Simulation summary

Compound  Case  Functional  Remark  Thermochemical onset at 0 K [eV]
gas-phase dissociative electron attachment e⁻ + AlCl2(dmp) → AlCl(dmp) + Cl⁻  dmp: 3-dimethylaminopropyl  r2SCAN-D4//ωB97X-D3(BJ)  not checked against measurements  1.75
gas-phase dissociative ionization e⁻ + TaMeCl3 → TaCl3 + CH3⁺ + 2 e⁻  -  PBE0-D3(BJ)//ωB97X-D3(BJ)  not checked against measurements; a ground state's spin is unsure  12.86
gas-phase dissociative electron attachment e⁻ + SnEtCl3 → SnEtCl2 + Cl⁻  -  r2SCAN-D4//ωB97X-D3(BJ)  not checked against measurements  0.08
gas-phase electron-impact dissociative ionization C2F5I + e⁻ → I⁺ + C2F5 + 2e⁻  parent molecule: pentafluoroiodoethane  ωB97M-V//ωB97X-D3(BJ)  -  12.51
gas-phase dissociative electron attachment e⁻ + SeHMe → SeH + CH3⁻  -  CCSD(T)//ωB97X-D3(BJ)  not checked against measurements  2.57
gas-phase dissociative electron attachment e⁻ + Ru(acac)2 → Ru(acac)⁻ + acac  acac: acetylacetonato  B2GP-PLYP-D3(BJ)//ωB97X-D3(BJ)  not checked against measurements  4.00
dissociative attachment of a free electron to RuHCl2 (gas phase, products RuCl2⁻ and H)  -  B2GP-PLYP-D3(BJ)//ωB97X-D3(BJ)  not checked against measurements  -0.45
gas-phase ion-pair formation e⁻ + AsH(vinyl) → AsH⁻ + C2H3⁺ + e⁻  -  B2GP-PLYP-D3(BJ)//ωB97X-D3(BJ)  not checked against measurements  10.59
gas-phase ion-pair formation e⁻ + NEt3 → NEt2⁺ (rearranged) + C2H5⁻ + e⁻  parent molecule: triethylamine  CCSD(T)//ωB97X-D3(BJ)  not checked against measurements  8.52
gas-phase ion-pair formation e⁻ + Ru(cod)(CO)2 → Ru(cod)(CO)⁻ + CO⁺ + e⁻  cod: 1,5-cyclooctadiene  ωB97M-V//ωB97X-D3(BJ)  not checked against measurements  15.08
electron-impact polar dissociation of AgCl gas to Cl⁻ + Ag⁺  -  B2GP-PLYP-D3(BJ)//ωB97X-D3(BJ)  not checked against measurements  7.13
gas-phase dissociative electron attachment e⁻ + MoO2(Me-amd) → MoO(Me-amd) + O⁻  Me-amd: N,N'-dimethylacetamidinato  PBE0-D3(BJ)//ωB97X-D3(BJ)  not checked against measurements  5.33
the gas-phase dissociative electron attachment e⁻ + TeH(iPr) → Te(iPr) + H⁻  -  ωB97M-V//ωB97X-D3(BJ)  not checked against measurements; a structure keeps a stray imaginary mode  1.92
gas-phase dissociative ionization e⁻ + LaCl2(NEtMe) → LaCl2⁺ + NEtMe + 2 e⁻  -  B2GP-PLYP-D3(BJ)//ωB97X-D3(BJ)  not checked against measurements  9.75
gas-phase electron-impact dissociative ionization RuCl(CO) + e⁻ → Cl⁺ + Ru(CO) + 2e⁻  -  B2GP-PLYP-D3(BJ)//ωB97X-D3(BJ)  not checked against measurements; a ground state's spin is unsure  16.34
gas-phase dissociative electron attachment e⁻ + InMe2(StBu) → InMe(StBu) + CH3⁻  -  ωB97M-V//ωB97X-D3(BJ)  not checked against measurements  2.65
electron-induced ion-pair dissociation of gaseous Fe(CO)3(N2) into N2⁺ and Fe(CO)3⁻  -  ωB97M-V//ωB97X-D3(BJ)  not checked against measurements; far from the other functionals; a ground state's spin is unsure  15.18
gas-phase dissociative electron attachment e⁻ + AlMe(iPr) → Al(iPr) + CH3⁻  -  ωB97M-V//ωB97X-D3(BJ)  not checked against measurements  1.75
gas-phase electron-impact dissociative ionization IrO2 + e⁻ → O⁺ + IrO + 2e⁻  -  ωB97M-V//ωB97X-D3(BJ)  not checked against measurements; includes a large, rough spin-orbit shift; a ground state's spin is unsure  19.01
gas-phase dissociative ionization e⁻ + Co(MeCp)2 → Co(MeCp)⁺ + MeCp + 2 e⁻  -  B2GP-PLYP-D3(BJ)//ωB97X-D3(BJ)  not checked against measurements  10.69
gas-phase DI channel e⁻ + ZrCl2I → 2e⁻ + ZrClI⁺ + Cl  -  r2SCAN-D4//ωB97X-D3(BJ)  not checked against measurements  12.32
gas-phase dissociative ionization e⁻ + La(OMe)2 → La(OMe) + OCH3⁺ (rearranged) + 2 e⁻  -  CCSD(T)//ωB97X-D3(BJ)  not checked against measurements  11.70
the gas-phase dissociative electron attachment e⁻ + BMe(OH2) → B(OH2) + CH3⁻  -  r2SCAN-D4//ωB97X-D3(BJ)  not checked against measurements  3.69
dissociative attachment of a free electron to MoClBr (gas phase, products MoBr⁻ and Cl)  -  PBE0-D3(BJ)//ωB97X-D3(BJ)  not checked against measurements  2.60
dissociative electron attachment to gas-phase MoO(OH)2 yielding O⁻ and Mo(OH)2  -  r2SCAN-D4//ωB97X-D3(BJ)  not checked against measurements; a ground state's spin is unsure  5.34
dissociative electron attachment to gas-phase NbCl2 yielding Cl⁻ and NbCl  -  r2SCAN-D4//ωB97X-D3(BJ)  not checked against measurements  1.42
the gas-phase dissociative ionization e⁻ + Co(OH) → Co + OH⁺ + 2 e⁻  -  B2GP-PLYP-D3(BJ)//ωB97X-D3(BJ)  not checked against measurements  16.08
gas-phase dissociative electron attachment e⁻ + tBu-amd → (CH3)3CNCNC(CH3)3 + CH3⁻  parent molecule: the neutral radical of the N,N'-di-tert-butylacetamidinato ligand  PBE0-D3(BJ)//ωB97X-D3(BJ)  not checked against measurements  0.75
the gas-phase dissociative electron attachment e⁻ + BHBr2 → BBr2 + H⁻  -  B2GP-PLYP-D3(BJ)//ωB97X-D3(BJ)  not checked against measurements  3.81
dissociative electron attachment to gas-phase ZnF2 yielding F⁻ and ZnF  -  PBE0-D3(BJ)//ωB97X-D3(BJ)  not checked against measurements  1.74
dissociative electron attachment to gas-phase PtO3 yielding O⁻ and PtO2  -  r2SCAN-D4//ωB97X-D3(BJ)  not checked against measurements  1.62
the gas-phase ion-pair formation e⁻ + SiH3(CH2Ph) → SiH2(CH2Ph)⁺ (rearranged) + H⁻ + e⁻  -  ωB97M-V//ωB97X-D3(BJ)  not checked against measurements  9.44